Simulation summary

Task: estimate the DFT-r2SCAN result for Zn3TiO5 [P-3c1].
Answer: cell volume per atom 11 Å³ per atom

Task: estimate the DFT-r2SCAN result for Ga2AlB3 [P-1].
Answer: cell volume per atom 13 Å³ per atom

Task: estimate the r2SCAN+rVV10 result for LaVP2 [Cmm2].
Answer: cell volume per atom 21 Å³ per atom

Q: What does r2SCAN+rVV10 give for NiCuCd2Zn2 [Amm2]?
A: The cell volume per atom is 14 Å³ per atom.

Task: estimate the DFT-r2SCAN result for Ca5Hf3Ge6SiTeO28 [Pm].
Answer: cell volume per atom 11 Å³ per atom

Q: What does DFT-r2SCAN give for GaHf3N5 [Cmcm]?
A: The cell volume per atom is 11 Å³ per atom.

Task: estimate the DFT-r2SCAN result for Ba2Mn2Ni8Be5SiAs4 [I4/mmm].
Answer: cell volume per atom 14 Å³ per atom

Q: What does r2SCAN+rVV10 give for Ga3P4 [P3]?
A: The cell volume per atom is 20 Å³ per atom.

Task: estimate the DFT-r2SCAN result for Sn2Si [P-1].
Answer: cell volume per atom 30 Å³ per atom

Task: estimate the DFT-r2SCAN result for Cu2ScAlO4 [P3].
Answer: cell volume per atom 11 Å³ per atom

Q: What does r2SCAN+U give for Cu2MnSn3O8 [R-3m]?
A: The cell volume per atom is 13 Å³ per atom.

Task: estimate the r2SCAN+rVV10 result for Ni3SnTe4 [P-3m1].
Answer: cell volume per atom 21 Å³ per atom